DFT results

The reaction C6H15OSi* + H2O → C6H16OSi + OH* at a full inhibitor layer of butyl(dimethylamino)dimethylsilane (bound by SiMe2(nBu)(NMe2) + H* → SiC6H15* + C2H7N; 2.5 per nm²) on amorphous HfO2 surface bearing 6.7 OH groups per nm² (1.19 nm² supercell, gas pressure 10 Pa) was studied in transition-state theory on HSE06-D3(BJ)//r²SCAN+rVV10 (remark: r2SCAN+rVV10 missed its lab check on layers' densities and losses; crowded by its periodic images; one patch of a glass that a learned potential made; other bonds change too; the loss may only thin the layer), where its log10(net TOF / s⁻¹) at 150 °C, without competing reactions equals -1.9, its log10(net TOF / s⁻¹) at 250 °C, without competing reactions equals 0.0, its log10(net TOF / s⁻¹) at 350 °C, without competing reactions equals 1.2 and its log10(net TOF / s⁻¹) at 450 °C, without competing reactions equals 2.1.